InGaSb2 (P3m1), neutral antimony-on-indium antisite (Sb_In), cell size N_atoms = 36 by LDA => net spin moment of the cell 0.000 μB, largest spin moment on one atom 0.000 μB
TiTaSi2(100) surface (Immm), thickness t = 7.1 Å by PBEsol (remark: doubtful) => density of states within about 0.2 eV of the Fermi level 0.683 states/eV per atom
Mg2SnBr6, 2D sheet by PBE => electron affinity 3.44 eV
In2Ga2AlSb5 (C2221) by PBEsol => volume 31.1 Å³/atom